Calculated properties

[r2SCAN] a-InGaZnO4 (low density, 4.75 g/cc), Zn atom (bonded to 4 O; 3.40 Å from the defect) at an O vacancy holding one H (charge +1; as H on metal; the missing O was bonded to 2 In and 1 Ga; nearest metals Ga at 1.8 Å, In at 2.3 Å, In at 2.4 Å, Ga at 3.3 Å and Zn at 3.4 Å) (remark: not checked against measurements; a learned potential made the glass; without the cell's charged background, about 0.2 eV higher per unit of positive charge; with the core hole its sign may differ): initial-state Zn 1s binding energy relative to the average for zinc in the defect-free film = 0.42 eV, defect-induced initial-state shift in the Zn 1s binding energy of the same atom = 0.21 eV